Computed values

When the gas-phase reaction Ge(nBu)Cl3 → GeHCl3 + C4H8 (C4H8: 1-butene) is calculated with PBE0-D3(BJ), the transition-state imaginary wavenumber (magnitude) is 740 cm^-1, the breaking C-H bond length in the transition state is 1.853 Å, the breaking Ge-C bond length in the transition state is 2.034 Å and the transition-state Ge-H bond length (bond being formed) is 1.623 Å. When the gas-phase reaction GaH2(OH) → GaH + H2O is calculated with PBE0-D3(BJ), the transition-state imaginary wavenumber (magnitude) is 1456 cm^-1, the breaking Ga-H bond length in the transition state is 1.625 Å, the breaking Ga-O bond length in the transition state is 2.006 Å and the transition-state O-H bond length (bond being formed) is 1.410 Å. We ran PBE0-D3(BJ) on the gas-phase reaction MoO2(Me-amd)2 + NH3 → MoO2(NH2)(Me-amd) + HMe-amd (Me-amd: N,N'-dimethylacetamidinato) and found that its transition-state imaginary wavenumber (magnitude) is 1030 cm^-1, its breaking N-H bond length in the transition state is 1.240 Å, its breaking Mo-N bond length in the transition state is 3.405 Å, its transition-state N-H bond length (bond being formed) is 1.318 Å and its transition-state Mo-N bond length (bond being formed) is 2.155 Å. When the gas-phase reaction Mo(O)HBr3 → MoOBr2 + HBr is calculated with ωB97M-V (remark: the program warned about an electronic state), the transition-state imaginary wavenumber (magnitude) is 347 cm^-1, the breaking Mo-H bond length in the transition state is 1.956 Å, the breaking Mo-Br bond length in the transition state is 2.620 Å and the transition-state Br-H bond length (bond being formed) is 1.552 Å. When the gas-phase reaction SiH2(NMe2)2 + H2O → SiH2(NMe2)(OH) + HNMe2 is calculated with PBE0-D3(BJ), the transition-state imaginary wavenumber (magnitude) is 1056 cm^-1, the breaking O-H bond length in the transition state is 1.256 Å, the breaking Si-N bond length in the transition state is 1.871 Å, the transition-state N-H bond length (bond being formed) is 1.234 Å and the transition-state Si-O bond length (bond being formed) is 2.106 Å. We ran PBE0-D3(BJ) on the gas-phase reaction Al(CH2CHCH2)I2 → AlHI2 + CH2CCH2 and found that its ν_imag of the transition state (magnitude) is 637 cm^-1, its C-H bond length in the transition state (breaking bond) is 1.793 Å, its Al-C bond length in the transition state (breaking bond) is 2.109 Å and its forming Al-H bond distance at the TS is 1.629 Å. When the gas-phase reaction ZnMe(iPr) → ZnHMe + propene is calculated with PBE0-D3(BJ), the transition-state imaginary wavenumber (magnitude) is 834 cm^-1, the breaking C-H bond length in the transition state is 1.644 Å, the breaking Zn-C bond length in the transition state is 2.096 Å and the transition-state Zn-H bond length (bond being formed) is 1.672 Å. When the gas-phase reaction PH2(OiPr) → PH2(OH) + propene is calculated with PBE0-D3(BJ), the transition-state imaginary wavenumber (magnitude) is 1444 cm^-1, the breaking C-H bond length in the transition state is 1.285 Å, the breaking O-C bond length in the transition state is 2.137 Å and the transition-state O-H bond length (bond being formed) is 1.367 Å. We ran PBE0-D3(BJ) on the gas-phase reaction HfF4 + H2S → HfF3(SH) + HF and found that its transition-state imaginary wavenumber (magnitude) is 440 cm^-1, its breaking S-H bond length in the transition state is 1.649 Å, its breaking Hf-F bond length in the transition state is 2.169 Å, its transition-state F-H bond length (bond being formed) is 1.141 Å and its transition-state Hf-S bond length (bond being formed) is 2.643 Å. When the gas-phase reaction GaCl2(NMe2) → GaHCl2 + MeN=CH2 is calculated with PBE0-D3(BJ), the transition-state imaginary wavenumber (magnitude) is 750 cm^-1, the breaking C-H bond length in the transition state is 1.660 Å, the breaking Ga-N bond length in the transition state is 1.988 Å and the transition-state Ga-H bond length (bond being formed) is 1.710 Å. When the gas-phase reaction IrF5 + NH3 → IrF4(NH2) + HF is calculated with PBE0-D3(BJ), the transition-state imaginary wavenumber (magnitude) is 215 cm^-1, the breaking N-H bond length in the transition state is 1.679 Å, the breaking Ir-F bond length in the transition state is 2.142 Å, the transition-state F-H bond length (bond being formed) is 0.989 Å and the transition-state Ir-N bond length (bond being formed) is 1.930 Å. When the gas-phase reaction HfI4 + NH3 → HfI3(NH2) + HI is calculated with PBE0-D3(BJ), the transition-state imaginary wavenumber (magnitude) is 568 cm^-1, the breaking N-H bond length in the transition state is 1.439 Å, the breaking Hf-I bond length in the transition state is 4.120 Å, the transition-state I-H bond length (bond being formed) is 1.802 Å and the transition-state Hf-N bond length (bond being formed) is 2.061 Å.